Computed values

DFT-LDA run on Y4Ni8AlGaGe6 in I-42m (remark: doubtful: it includes the strain energy of another functional's geometry) finished: ΔE_mix vs. P-4m2 Y2Ni4GaGe3 and P-4m2 Y2Ni4AlGe3 = -0.690 meV atom⁻¹